Simulation summary

HSE06 hybrid DFT run on 4H-SiC, silicon–nitrogen defect pair (SiC–NC), 4H polytype, charge 0, spin 1/2, on the hexagonal site of C and the quasi-cubic site of C, about Cs symmetry, nucleus: Si with 3 C at 1.87 to 1.90 Å and 1 N at 1.88 Å, 2.78 Å from the atom with the most spin (remark: this charge is never the stable one; the isotropic part lacks core polarization) finished: isotropic ²⁹Si hyperfine parameter A_iso = -7.75 MHz, anisotropic HF interaction constant b for ²⁹Si (defined by A∥ = a + 2b) = -6.93 MHz
HSE06 hybrid DFT run on Si, selenium–antimony defect pair (SeSi–SbSi), charge 0, spin 1/2, about C3v symmetry, nucleus: Si with 4 Si at 2.34 to 2.36 Å, 5.79 Å from the atom with the most spin, mean of 3 alike (remark: probably depends on the cell's size; the isotropic part lacks core polarization) finished: isotropic ²⁹Si hyperfine parameter A_iso = -20.2 MHz, anisotropic HF interaction constant b for ²⁹Si (defined by A∥ = a + 2b) = -0.43 MHz